DFT results

Q: What does PBEsol on HSE06 geometries give for a H interstitial paired with a S atom occupying a N lattice site in BN (F-43m) (charge +1, spin 1/2, about Cs symmetry, nucleus: N with 4 B at 1.53 to 1.57 Å, 3.6 Å from the atom with the most spin, mean of 2 alike) (remark: this charge is never the stable one)?
A: The a<sub>iso</sub>(¹⁴N) is 8.69 MHz, the ¹⁴N dipolar HFCC A<sub>dip</sub> (A∥ = A<sub>iso</sub> + 2A_dip) is 0.50 MHz, the e²Qq/h (¹⁴N) is -0.26 MHz and the site spin magnetisation (Voronoi-cell integration) is 0.010 electrons.

Q: What does DD-PBE0 on HSE06 geometries give for a Si atom occupying an Al lattice site paired with a S atom occupying a N lattice site in wurtzite AlN (charge +1, spin 1/2, about Cs symmetry, nucleus: N with 1 Si at 1.78 Å and 3 Al at 1.93 Å, 1.78 Å from the atom with the most spin)?
A: The a<sub>iso</sub>(¹⁴N) is 27.5 MHz, the ¹⁴N dipolar HFCC A<sub>dip</sub> (A∥ = A<sub>iso</sub> + 2A_dip) is 1.93 MHz, the e²Qq/h (¹⁴N) is 1.02 MHz and the site spin magnetisation (Voronoi-cell integration) is 0.050 electrons.

Q: What does PBEsol on HSE06 geometries give for a F interstitial paired with an Al atom occupying a Ga lattice site in wurtzite GaN (P6<sub>3</sub>mc) (charge 0, spin 1/2, about Cs symmetry, nucleus: N with 4 Ga at 1.92 to 1.96 Å, 2.79 Å from the atom with the most spin, mean of 2 alike) (remark: this charge is never the stable one)?
A: The a<sub>iso</sub>(¹⁴N) is 1.77 MHz, the ¹⁴N dipolar HFCC A<sub>dip</sub> (A∥ = A<sub>iso</sub> + 2A_dip) is 1.28 MHz, the e²Qq/h (¹⁴N) is -0.49 MHz and the site spin magnetisation (Voronoi-cell integration) is 0.020 electrons.

Task: estimate the HSE06 result for an O monovacancy paired with a N atom occupying an O lattice site in C-type Y<sub>2</sub>O<sub>3</sub> (charge +2, spin 1/2, about C1 symmetry, nucleus: N with 4 Y at 2.21 to 2.89 Å, part of the defect and with the most spin).
Answer: a<sub>iso</sub>(¹⁴N) 14.7 MHz, ¹⁴N dipolar HFCC A<sub>dip</sub> (A∥ = A<sub>iso</sub> + 2A_dip) 36.0 MHz, e²Qq/h (¹⁴N) 6.23 MHz, η<sub>EFG</sub> 0.09, site spin magnetisation (Voronoi-cell integration) 0.873 electrons and PAW-sphere s spin population of the atom 0.016 electrons

Q: What does DD-PBE0 on HSE06 geometries give for a Rh atom occupying a Si lattice site in beta-Si<sub>3</sub>N<sub>4</sub> (charge -1, spin 1, about C1 symmetry, nucleus: N with 2 Si at 1.65 to 1.66 Å and 1 Rh at 2.05 Å, 2.05 Å from the atom with the most spin)?
A: The a<sub>iso</sub>(¹⁴N) is 14.9 MHz, the ¹⁴N dipolar HFCC A<sub>dip</sub> (A∥ = A<sub>iso</sub> + 2A_dip) is 3.36 MHz, the e²Qq/h (¹⁴N) is -1.68 MHz and the site spin magnetisation (Voronoi-cell integration) is 0.172 electrons.

Q: What does HSE06 give for Al on Si's site next to Al on Si's site in Si2N2O (Cmc21) (charge 0, spin 1, about C1 symmetry, nucleus: N with 2 Si at 1.76 to 1.77 Å and 1 Al at 1.89 Å, 2.91 Å from the atom with the most spin)?
A: The a<sub>iso</sub>(¹⁴N) is 11.3 MHz, the ¹⁴N dipolar HFCC A<sub>dip</sub> (A∥ = A<sub>iso</sub> + 2A_dip) is 17.5 MHz, the e²Qq/h (¹⁴N) is 4.39 MHz, the η<sub>EFG</sub> is 0.35, the site spin magnetisation (Voronoi-cell integration) is 0.736 electrons and the PAW-sphere s spin population of the atom is 0.017 electrons.

Q: What does DD-PBE0 on HSE06 geometries give for N on O's site next to Nb on Zr's site in monoclinic ZrO2 (P21/c) (charge +1, spin 1/2, on the O site with 3 Zr at a mean 2.09 Å, about C1 symmetry, nucleus: N with 1 Nb at 2.02 Å and 2 Zr at 2.19 to 2.25 Å, part of the defect and with the most spin) (remark: this charge is never the stable one)?
A: The a<sub>iso</sub>(¹⁴N) is 17.5 MHz, the ¹⁴N dipolar HFCC A<sub>dip</sub> (A∥ = A<sub>iso</sub> + 2A_dip) is 35.8 MHz, the e²Qq/h (¹⁴N) is 6.03 MHz and the site spin magnetisation (Voronoi-cell integration) is 0.831 electrons.